{"compound": "WMoTe4", "space_group": "C2/m", "system": "under uniaxial strain of +1.6% in the [001] direction, other dimensions fixed", "method": "rev-vdW-DF2", "elastic strain energy [meV per atom]": 2.433, "uniaxial stress σ (positive in tension) [GPa]": 1.955}
{"compound": "MoSSe", "space_group": "P63mc", "system": "biaxially strained by +0.8% in the (0001) plane", "method": "MACE-MPA-0+D3(BJ) (machine-learned potential)", "elastic strain energy [meV per atom]": 2.093, "average in-plane stress (tensile positive) [GPa]": 2.186}
{"compound": "SrLiSn", "space_group": "P63/mmc", "system": "(0001) biaxial strain, ε_∥ = +1.5%, ε_⊥ = 0", "method": "MACE-MPA-0 (machine-learned potential)", "elastic strain energy [meV per atom]": 3.024, "average in-plane stress (tensile positive) [GPa]": 1.086}
{"compound": "MoRu3", "space_group": "P63/mmc", "system": "(0001) biaxial strain, ε_∥ = +3%, ε_⊥ = 0", "method": "SevenNet-l3i5 (machine-learned potential)", "elastic strain energy [meV per atom]": 46.31, "average in-plane stress (tensile positive) [GPa]": 15.65}
{"compound": "Sn3SiO8", "space_group": "R-3", "system": "biaxially strained by -3% in the (10-10) plane", "method": "DFT (PBE)", "remark": "doubtful", "elastic strain energy [meV per atom]": 27.16}
{"compound": "WMoSe2Te2", "space_group": "P3m1", "system": "biaxially strained by +2.25% in the (0001) plane", "method": "rVV10", "elastic strain energy [meV per atom]": 12.03, "average in-plane stress (tensile positive) [GPa]": 3.457}
{"compound": "GeSiO4", "space_group": "C2221", "system": "-1% biaxial strain in the (010) plane", "method": "MACE-MPA-0 (machine-learned potential)", "elastic strain energy [meV per atom]": 0.401, "average in-plane stress (tensile positive) [GPa]": -0.407}
{"compound": "L12 TaCo3", "system": "biaxially strained by -0.75% in the (110) plane", "method": "EAM (force field)", "elastic strain energy [meV per atom]": 1.628, "average in-plane stress (tensile positive) [GPa]": -2.827}
{"compound": "ScInN2", "space_group": "R-3m", "system": "biaxially strained by -3.6% in the (0001) plane", "method": "DFT (PBEsol)", "elastic strain energy [meV per atom]": 46.77, "average in-plane stress (tensile positive) [GPa]": -18.33}
{"compound": "TaNbP2", "space_group": "Imm2", "system": "+1.5% shear strain between [010] and [100]", "method": "WC", "elastic strain energy [meV per atom]": 2.222, "tangential stress [GPa]": 3.036}
{"compound": "h-BN", "space_group": "P63/mmc", "system": "biaxially strained by -1.2% in the (0001) plane", "method": "rVV10", "elastic strain energy [meV per atom]": 8.981, "average in-plane stress (tensile positive) [GPa]": -13.36}
{"compound": "high quartz (SiO2)", "system": "under uniaxial strain of +3% in the [1-100] direction", "method": "CHGNet 0.3.0 (machine-learned potential)", "elastic strain energy [meV per atom]": 4.181, "uniaxial stress σ (positive in tension) [GPa]": 3.296}